Simulation summary

PBEsol on HSE06 geometries predicts that Nb on Hf's site next to Sn on Hf's site in monoclinic HfO2 [P21/c] (charge -2, spin 1/2, about C1 symmetry, nucleus: Sn with 3 O at 2.15 to 2.25 Å, part of the defect, 3.22 Å from the atom with the most spin) has a Voronoi spin population of the atom of -0.004 electrons.
r²SCAN gives a Ga atom (bonded to 5 O; to 4 O without the defect; 2.53 Å from the defect) at interstitial H (charge -1; as a hydroxyl; nearest metals Ga at 2.5 Å, Zn at 2.6 Å, Ga at 2.7 Å, Zn at 2.8 Å and Ga at 3.0 Å) in amorphous Ga-Zn oxide (Ga:Zn = 5:1) (remark: such values missed their lab check; a learned potential made the glass; metals trap two of the electrons) a ⁷¹Ga quadrupolar coupling constant C_Q of 11.7 MHz and a quadrupolar asymmetry of 0.51.